First-principles data

Mg5Bi (P-62m, No. 189), (10-10) slab, 14.4 Å thin film
functional: DFT-PBEsol
specific surface energy: 0.74 J/m^2

zirconium titanate (P-421m, No. 113), (100) slab, 7.1 Å thin film
functional: DFT (LDA)
remark: doubtful: it includes the strain energy of another functional's geometry
specific surface energy: 1.27 J/m^2

PtPd3Au2 (P4/mmm, No. 123), (101) slab, 13.6 Å thin film
functional: MACE-MPA-0 (machine-learned potential)
specific surface energy: 1.42 J/m^2

Pt2Ag3 (P42/m, No. 84), (110) slab, 8.9 Å thin film
functional: EAM (force field)
specific surface energy: 2.03 J/m^2

Hf4TiN5 (I4/m, No. 87), (100) slab, 14.1 Å thin film
functional: MS1
remark: doubtful: it includes the strain energy of another functional's geometry
specific surface energy: 1.96 J/m^2

InAl4P4As (R3m), (11-20) surface, 7.9 Å film
functional: DFT-r2SCAN
specific surface energy: 0.88 J/m^2

Zr2PdAl3 (P63/mmc, No. 194), (10-10) slab, 4.6 Å thin film
functional: PET-OMat-S (machine-learned potential)
specific surface energy: 1.51 J/m^2

GaAl4N5 (Immm, No. 71), (001) slab, 14.4 Å thin film
functional: DFT-r2SCAN
specific surface energy: 3.40 J/m^2

Ta2W5 (R-3m), (0001) surface, 12.9 Å film
functional: MACE-MPA-0 (machine-learned potential)
specific surface energy: 3.72 J/m^2

Tb2Pd2In (P4/mbm, No. 127), (100) slab, 3.8 Å thin film
functional: DFT-PBEsol
specific surface energy: 1.33 J/m^2

InGa3Al2N6 (C2, No. 5), (100) slab, 9.6 Å thin film
functional: r2SCAN+D3(BJ)
remark: doubtful: it includes the strain energy of another functional's geometry
specific surface energy: 2.37 J/m^2

Mg5In (Amm2, No. 38), (100) slab, 4.8 Å thin film
functional: r2SCAN+SOC
remark: doubtful: it includes the strain energy of another functional's geometry
specific surface energy: 0.79 J/m^2

silver(III) fluoride (Pnma, No. 62), (001) slab, 8.4 Å thin film
functional: PET-MAD-S 1.6 (machine-learned potential)
specific surface energy: 0.43 J/m^2

Sc6FeSe2 (P-62m), (10-10) surface, 12.7 Å film
functional: vdW-DF3-opt2
remark: doubtful: it includes the strain energy of another functional's geometry
specific surface energy: 0.86 J/m^2

TaRuFeAl (F-43m, No. 216), (110) slab, 8.5 Å thin film
functional: DFT-PBEsol
remark: doubtful
specific surface energy: 2.95 J/m^2

Rh2CoSe6 (C2/m, No. 12), (110) slab, 14.3 Å thin film
functional: HISS
remark: doubtful: it includes the strain energy of another functional's geometry
specific surface energy: 1.27 J/m^2